{"compound": "bare Ru(0001)", "system": "As atom (bonded to 3 Ru of the surface) of reacted AsH3 (split into As (on Ru) and 3 × H (on Ru)), coverage 0.99 per nm²", "method": "r2SCAN+rVV10", "remark": "other products may be lower", "shortest adsorbate–surface As–Ru distance [Å]": 2.42, "longest adsorbate–surface As–Ru bond [Å]": 2.43, "height z (z = 0 at the top heavy atom of the adsorbate-free surface) [Å]": 1.9}